DFT results

Formula  Space group  Case  Theory  Remark  Result
tetragonal Mn2FeAl3 intermetallic  No. 123  -  PBEsol  -  ΔH_f -0.27 eV atom⁻¹
monoclinic niobium palladium telluride NbPdTe2  No. 14  2D sheet, 1-layer slab  rVV10  -  calculated bandgap 0.00 eV
cubic Fe2CoSn intermetallic  No. 216  Pb-for-Sn substitution, sublattice concentration 1/8  PBEsol  -  substitutional energy 1.51 eV
tetragonal silver chromium manganese selenide AgCr4MnSe8  No. 119  -  WC  -  near-Fermi-level density of states (DOS, window half-width ≈ 0.4 eV) 0.278 states/eV per atom; spin polarization near E_F 85.96 %; largest local magnetic moment (spin contribution) 4.372 μ_B
rhombohedral ordered Cd0.75Zn0.25S0.25Te0.75  No. 160  (11-20) slab, 11.0 Å thick film  HSE06  -  surface energy γ 0.22 J/m2
monoclinic Ca2Ag2Al3 intermetallic  No. 12  Pd-for-Ag substitution, sublattice concentration 1/12  HSE06  -  near-Fermi-level density of states (DOS, window half-width ≈ 0.4 eV) 0.389 states/eV per atom
hexagonal yttrium platinum aluminum silicide Y3PtAl3Si2  No. 189  neutral Y vacancy, pure-element reservoirs, 27-atom supercell  HSE06  doubtful: it includes the strain energy of another functional's geometry  defect formation enthalpy ΔH_f 2.90 eV
monoclinic sodium chromium fluoride Na2CrF4  No. 14  (010) slab, 9.4 Å thick film  HSE06  -  calculated bandgap 3.28 eV
orthorhombic calcium manganese nitride Ca3MnN3  No. 63  neutral N vacancy (6-fold site), pure-element reservoirs, 56-atom supercell  LDA  doubtful: it includes the strain energy of another functional's geometry  defect formation enthalpy ΔH_f 4.10 eV
Heusler InNi2Mg  -  -  LDA  -  near-Fermi-level density of states (DOS, window half-width ≈ 0.2 eV) 0.560 states/eV per atom; Fermi-surface average of v_F 6.029 10⁵ m/s
Cs5Br3I2  C2/m  neutral Br vacancy (5-fold site), 30-atom cell, from the pure elements  r2SCAN+D3(BJ)-ATM  doubtful: it includes the strain energy of another functional's geometry  defect formation enthalpy ΔH_f 4.45 eV
Pb7S3SeTe3  Cm  Bi substituting for Pb (site 4 of 7), 1 in 21  HSE06  -  calculated largest gap near E_F 0.544 eV; calculated gap between the highest occupied and lowest unoccupied levels 0.000 eV
hexagonal gallium aluminum arsenide GaAl2As3  No. 186  Si-for-As substitution (next to 4 Al), sublattice concentration 1/24  r2SCAN  doubtful: the moment doesn't fit the electron count, so bands are partly filled on this k-mesh  cell spin magnetic moment 0.556 μ_B; largest local magnetic moment (spin contribution) 0.118 μ_B
orthorhombic Zr2Zn3 intermetallic  No. 63  (001) slab, 6.3 Å thick film  PBEsol  -  near-Fermi-level density of states (DOS, window half-width ≈ 0.2 eV) 1.050 states/eV per atom
monoclinic lead dioxide (PbO2)  No. 12  (110) slab, 8.8 Å thick film  optB86b-vdW  doubtful: it includes the strain energy of another functional's geometry  surface energy γ 1.27 J/m2
monoclinic lead cadmium tin selenide Pb4Cd3SnSe8  No. 6  neutral Se vacancy (site 8 of 8), pure-element reservoirs, 32-atom supercell  BLYP  doubtful: it includes the strain energy of another functional's geometry  defect formation enthalpy ΔH_f 2.18 eV